{"formula": "a-SiO₂ with a surface OH coverage of 4.1 per nm²", "case": "reaction [C4H12NSi]* + RuCpEt(CO)2 → [C4H12NSi]Ru(C5H5)Et(CO)* + CO (RuCpEt(CO)2 = dicarbonyl(cyclopentadienyl)(ethyl)ruthenium) at a full inhibitor layer of bis(dimethylamino)dimethylsilane (bound by SiMe2(NMe2)2 + H* → SiC4H12N* + C2H7N; 2.1 per nm²), 1.45 nm² supercell", "xc": "rev-vdW-DF2//r2SCAN+rVV10", "remark": "not checked against measurements; one patch of a glass that a learned potential made; the slab has a lower form", "ΔE, separated reactants → adsorbed products [eV]": 1.02, "overall reaction energy, separated reactants to separated products [eV]": 1.18}